We ran DFT (r2SCAN) on a neutral C-on-Si antisite (next to 4 Ge) in trigonal Si2CGe [P3m1, no. 156] (32-atom cell) (remark: doubtful) and found that its density of states within about 0.4 eV of the Fermi level is 0.141 states/eV per atom.
We ran DFT (LDA) on neutral N at an interstitial site in C54 TiSi2 [Fddd, no. 70] (under -3% of biaxial strain in the (010) plane, 36-atom cell) and found that its density of states within about 0.4 eV of the Fermi level is 0.338 states/eV per atom.
We ran revPBE+D3(BJ)-ATM on V substituting for Nb in NbMoSe2Te2 [P-6m2] (25% V) (remark: doubtful) and found that its density of states within about 0.4 eV of the Fermi level is 0.452 states/eV per atom and its spin polarisation near the Fermi level is -15.18 %.
We ran DFT (LDA) on orthorhombic W2GeSi3 [Aem2, no. 39] and found that its density of states within about 0.4 eV of the Fermi level is 0.151 states/eV per atom.